1. 3C-silicon carbide, Si self-interstitial (Si$_\text{i}$), 3C polytype, charge +2, spin 1, about C3v symmetry, nucleus: C with 4 Si at 1.82 to 1.90 Å, 3.66 Å from the atom with the most spin, mean of 9 alike: HSE06 (remark: the ground state is unsure; the cell is far too small for this state) isotropic ¹³C hyperfine coupling constant 12.6 MHz, b(¹³C) (where A∥ = a + 2b) 0.06 MHz, Voronoi spin population of the atom 0.007 electrons, site-projected net spin of s character (PAW sphere) 0.003 electrons, spin-up minus spin-down p occupation in the atom's PAW sphere -0.002 electrons
2. C (Fd-3m), Mg on C's site next to Sn on C's site, charge +2, spin 1, about C3v symmetry, nucleus: C with 4 C at 1.50 to 1.55 Å, 1.5 Å from the atom with the most spin, mean of 3 alike: PBEsol on HSE06 geometries (remark: probably depends on the cell's size) isotropic ¹³C hyperfine coupling constant -2.92 MHz, b(¹³C) (where A∥ = a + 2b) 0.70 MHz, Voronoi spin population of the atom 0.008 electrons
3. beta-gallium(III) oxide (C2/m), Li-C pair (Li$_\text{i}$–C$_\text{O}$), charge 0, spin 1/2, on the O site with 4 Ga at a mean 2.01 Å, about C1 symmetry, nucleus: C with 4 Ga at 1.92 to 2.23 Å and 1 Li at 2.17 Å, part of the defect and with the most spin: PBEsol on HSE06 geometries (remark: this charge is never the stable one) isotropic ¹³C hyperfine coupling constant 49.5 MHz, b(¹³C) (where A∥ = a + 2b) 53.8 MHz, Voronoi spin population of the atom 0.619 electrons
4. h-BN (P63/mmc), C on N's site next to interstitial H, at the measured lattice, charge -1, spin 1/2, about C3v symmetry, nucleus: C with 1 H at 1.29 Å and 3 B at 1.51 Å, part of the defect, 1.29 Å from the atom with the most spin: PBEsol on HSE06 geometries (remark: this charge is never the stable one) isotropic ¹³C hyperfine coupling constant 80.1 MHz, b(¹³C) (where A∥ = a + 2b) 3.23 MHz, Voronoi spin population of the atom 0.062 electrons
5. orthorhombic hafnia (Pca2$_{1}$), Ti-C pair (Ti$_\text{Hf}$–C$_\text{O}$), charge -1, spin 1/2, on the O site with 3 Hf at a mean 2.10 Å, about C1 symmetry, nucleus: C with 1 Ti at 1.89 Å and 2 Hf at 2.24 to 2.25 Å, part of the defect and with the most spin: PBEsol on HSE06 geometries (remark: this charge is never the stable one; the electron may be partly the host's own) isotropic ¹³C hyperfine coupling constant 31.1 MHz, b(¹³C) (where A∥ = a + 2b) 47.3 MHz, Voronoi spin population of the atom 0.600 electrons